Simulation summary

## mercuric chromate in Cmcm, no. 63
an optimally tuned hybrid (PBE-based) results
tuned short-range exact-exchange mixing parameter: 15.9 %
Wannier function spread (tuning orbital): 1.04 Å²

## AuI4KO12 in P1, no. 1
G₀W₀@r²SCAN (with r²SCAN's spin-orbit coupling added) results
smallest direct bandgap in single-shot GW (G₀W₀) with spin–orbit effects: 4.11 eV
calculated difference between the direct and fundamental band gaps (G0W0+SOC): 0.02 eV